Crystal  Symmetry  Method  Result
tetragonal Ag₂BeGeS₄  I4̄, tetragonal  r²SCAN  absorption length at 30.4 nm (TDDFT) 34.1 nm; absorption length at 58.4 nm (TDDFT) 15.7 nm; reflectivity at 30.4 nm (TDDFT) 0.32 %; reflectivity at 58.4 nm (TDDFT) 7.6 %; attenuation length at λ = 30.4 nm normalized to its value at λ = 58.4 nm 2.2
triclinic LiSi₁₁B₆  P1̄, triclinic  r²SCAN  absorption length at 30.4 nm (TDDFT) 192.2 nm; absorption length at 58.4 nm (TDDFT) 32.9 nm; reflectivity at 30.4 nm (TDDFT) 0.25 %; reflectivity at 58.4 nm (TDDFT) 6.2 %
rhombohedral Fe₃Co₂  R3̄m, rhombohedral  r²SCAN  absorption length at 30.4 nm (TDDFT) 15.9 nm; absorption length at 58.4 nm (TDDFT) 6.8 nm; reflectivity at 30.4 nm (TDDFT) 0.96 %; reflectivity at 58.4 nm (TDDFT) 12.7 %
monoclinic MnVS₃  P2₁/m, monoclinic  r²SCAN  absorption length at 30.4 nm (TDDFT) 63.3 nm; absorption length at 58.4 nm (TDDFT) 10.3 nm; reflectivity at 30.4 nm (TDDFT) 0.18 %; reflectivity at 58.4 nm (TDDFT) 22.2 %
c-BN  -  r²SCAN  absorption length at 30.4 nm (TDDFT) 34.7 nm; absorption length at 58.4 nm (TDDFT) 4.6 nm; reflectivity at 30.4 nm (TDDFT) 3.88 %; reflectivity at 58.4 nm (TDDFT) 45.4 %
rhombohedral Ru₂B₃  R3̄m, rhombohedral  r²SCAN  absorption length at 30.4 nm (TDDFT) 23.4 nm; absorption length at 58.4 nm (TDDFT) 5.1 nm; reflectivity at 30.4 nm (TDDFT) 1.37 %; reflectivity at 58.4 nm (TDDFT) 34.0 %
Ru2BeSi  Fm-3m  r²SCAN  absorption length at 30.4 nm (TDDFT) 21.6 nm; absorption length at 58.4 nm (TDDFT) 7.2 nm; reflectivity at 30.4 nm (TDDFT) 1.03 %; reflectivity at 58.4 nm (TDDFT) 28.9 %
NiAs-type BeS  -  r²SCAN  absorption length at 30.4 nm (TDDFT) 295.1 nm; absorption length at 58.4 nm (TDDFT) 13.0 nm; reflectivity at 30.4 nm (TDDFT) 0.50 %; reflectivity at 58.4 nm (TDDFT) 26.3 %; attenuation length at λ = 30.4 nm normalized to its value at λ = 58.4 nm 22.7
rhombohedral Sr₄IrO₆  R3̄c, rhombohedral  r²SCAN  absorption length at 30.4 nm (TDDFT) 16.7 nm; absorption length at 58.4 nm (TDDFT) 9.3 nm; reflectivity at 30.4 nm (TDDFT) 2.26 %; reflectivity at 58.4 nm (TDDFT) 5.6 %
monoclinic Li₅Si₂B₁₂  C2, monoclinic  r²SCAN  absorption length at 30.4 nm (TDDFT) 93.4 nm; absorption length at 58.4 nm (TDDFT) 18.2 nm; reflectivity at 30.4 nm (TDDFT) 0.36 %; reflectivity at 58.4 nm (TDDFT) 11.0 %